Calculated properties

We ran DFT (r2SCAN) on YbOsB4 in Pbam and found that its 5d orbital population per Yb atom (occupied states) is 2.0, its barycentre of the filled part of the Yb 5d band referenced to the Fermi energy is -5.23 eV, its 4f orbital population per Yb atom (occupied states) is 13.5, its barycentre of the filled part of the Yb 4f band referenced to the Fermi energy is -0.69 eV, its 5d orbital population per Os atom (occupied states) is 6.6 and its barycentre of the filled part of the Os 5d band referenced to the Fermi energy is -3.75 eV.
We ran DFT (r2SCAN) on Y₃NpPu₂N₆ in C2/m and found that its 4d orbital population per Y atom (occupied states) is 1.5, its barycentre of the filled part of the Y 4d band referenced to the Fermi energy is -2.86 eV, its 6d orbital population per Np atom (occupied states) is 1.8, its barycentre of the filled part of the Np 6d band referenced to the Fermi energy is -3.24 eV, its 5f orbital population per Np atom (occupied states) is 3.9 and its barycentre of the filled part of the Np 5f band referenced to the Fermi energy is -1.04 eV.
We ran DFT (r2SCAN) on Y₂RhIrZn in Imm2 and found that its 3d orbital population per Zn atom (occupied states) is 9.9 and its barycentre of the filled part of the Zn 3d band referenced to the Fermi energy is -7.22 eV.
When Ca3CoN3 in Cmcm is calculated with DFT (r2SCAN), the 3d orbital population per Co atom (occupied states) is 7.3, the occupied Co 3d band centre relative to the VBM is -3.06 eV, the 2p orbital population per N atom (occupied states) is 4.6 and the occupied N 2p band centre relative to the VBM is -2.89 eV.